Calculated properties

compound & system & theory & remark & isotropic ¹⁷O hyperfine coupling [MHz] & principal ¹⁷O hyperfine value (smallest in size) [MHz] & principal ¹⁷O hyperfine value (middle in size) [MHz] & principal ¹⁷O hyperfine value (largest in size) [MHz] \\
\hline
amorphous InGaZnO4 of low density (5.24 g/cm³) & O atom (neighbours Zn at 1.95 Å (which has 4 O), Zn at 1.95 Å (4 O), In at 2.16 Å (5 O), In at 2.29 Å (4 O); 4.57 Å from the defect) at an O vacancy holding one H (charge 0; as H on metal; the missing O was bonded to 1 In, 1 Ga and 1 Zn; nearest metals Zn at 1.9 Å, In at 2.3 Å, Ga at 3.2 Å, In at 3.7 Å and In at 3.8 Å) & LAK on r2SCAN geometries & not checked against measurements; a learned potential made the glass; it may ionize in a larger cell; this form is never the stable one in HSE06 & -94.0 & -93.0 & -94.0 & -97.0 \\
amorphous Ga-Zn-O with Ga:Zn = 2:1 & O atom (neighbours Ga at 1.86 Å (which has 4 O), Ga at 1.89 Å (3 O), Ga at 1.97 Å (4 O); 2.46 Å from the defect) at an O vacancy (charge +1; the missing O was bonded to 2 Ga and 2 Zn; nearest metals Ga at 1.8 Å, Ga at 2.0 Å, Zn at 2.5 Å, Zn at 2.5 Å and Zn at 2.8 Å) & HSE06 on r2SCAN geometries & not checked against measurements; a learned potential made the glass; this form is never the stable one in HSE06 & -177 & -165 & -166 & -200 \\
amorphous Ga-Zn-O with Ga:Zn = 5:1 & O atom (neighbours Ga at 1.90 Å (which has 6 O), Ga at 1.93 Å (5 O), Ga at 2.10 Å (6 O), Zn at 2.13 Å (4 O); 2.58 Å from the defect) at interstitial H (charge 0; as H on metal; nearest metals Zn at 1.8 Å, Zn at 2.3 Å, Ga at 2.5 Å, Ga at 2.9 Å and Ga at 3.1 Å) & DFT-r2SCAN & a learned potential made the glass; this form is never the stable one in HSE06 & -17.6 & -6.0 & -6.2 & -40.6 \\
amorphous Ga₂O₃ (a-Ga₂O₃) & O atom (neighbours Ga at 1.79 Å (which has 4 O), Ga at 1.86 Å (3 O), Ga at 1.89 Å (4 O); 2.98 Å from the defect) at an O vacancy (charge +1; the missing O was bonded to 3 Ga; nearest metals Ga at 1.8 Å, Ga at 2.1 Å, Ga at 3.0 Å, Ga at 3.2 Å and Ga at 3.3 Å) & HSE06 on r2SCAN geometries & not checked against measurements; a learned potential made the glass; this form is never the stable one in HSE06 & -43.7 & -35.7 & -36.2 & -59.4 \\
a-In–Ga–Zn–O with cation ratio In:Ga:Zn = 1:3:6 & O atom (neighbours Zn at 1.90 Å (which has 3 O), Zn at 1.93 Å (3 O), Zn at 1.99 Å (4 O), Zn at 2.08 Å (4 O); H at 2.29 Å; 1.85 Å from the defect) at an O vacancy holding one H (charge 0; as H on metal; the missing O was bonded to 1 Ga and 3 Zn; nearest metals Zn at 1.6 Å, Zn at 1.7 Å, Zn at 1.8 Å, Zn at 3.5 Å and Zn at 3.5 Å) & DFT-r2SCAN & not checked against measurements; a learned potential made the glass; this form is never the stable one in HSE06 & -43.9 & -23.5 & -23.7 & -84.6 \\
a-In–Ga–Zn–O with cation ratio In:Ga:Zn = 1:3:2 & O atom (neighbours Ga at 1.86 Å (which has 3 O), Ga at 1.89 Å (4 O), In at 2.24 Å (5 O); 3.12 Å from the defect) at an O vacancy (charge +1; the missing O was bonded to 1 In, 1 Ga and 1 Zn; nearest metals Ga at 1.7 Å, Zn at 2.0 Å, In at 2.5 Å, Ga at 3.1 Å and In at 3.5 Å) & DFT-r2SCAN & not checked against measurements; a learned potential made the glass; this form is never the stable one in HSE06 & -48.8 & -34.1 & -34.5 & -77.8 \\
amorphous In-Ga-Zn oxide (In:Ga:Zn = 1:1:2) & O atom (neighbours Ga at 1.85 Å (which has 4 O), Ga at 1.86 Å (3 O), In at 2.13 Å (6 O); 2.84 Å from the defect) at an O vacancy (charge +1; the missing O was bonded to 1 Ga and 3 Zn; nearest metals Ga at 1.6 Å, Zn at 2.0 Å, Zn at 2.1 Å, Zn at 2.3 Å and Zn at 3.3 Å) & HSE06 on r2SCAN geometries & not checked against measurements; a learned potential made the glass; this form is never the stable one in HSE06 & -35.2 & -25.3 & -25.5 & -54.9 \\